{"formula": "Ge-III", "lab value": "Ge (Fd-3m): shear modulus 54.8 GPa, Young's modulus 130 GPa, Poisson's ratio 0.27 (298 K), microindentation hardness 800 kgf/mm² (single crystal)", "xc": "GFN1-xTB (tight binding)", "Hill shear modulus [GPa]": 38.34, "VRH-averaged elastic modulus E [GPa]": 94.55, "E − E(P63/mmc) [meV/atom]": 144.9, "ν_VRH": 0.233, "empirically estimated Vickers hardness [GPa]": 5.789}
{"formula": "tetragonal ordered Sn0.5Ge0.5Se0.5Te0.5", "sg": "P4mm", "case": "+3% uniaxial strain along [100], other dimensions held", "xc": "PBEsol", "energy difference ΔE with respect to the unstrained lattice [meV/atom]": 6.203, "stress along the uniaxial loading direction (positive for tension) [GPa]": 2.270}